First-principles data

According to r²SCAN, LaCoGe₂ [Cmmm] has a D(EF) of 0.38 per eV per atom. According to r²SCAN, Hf₃CrCo₈ [R3m] has a N(EF) with SOC of 0.96 per eV per atom and a cohesive energy with SOC of 5.09 eV/atom. At the r²SCAN level, Sr₃Ni₂Rh₇ [R3̄m] shows a θCW of -105 K. According to r²SCAN, Y₂IrCu₂ [C2/m] has an average volume per atom of 19.8 Å³/atom.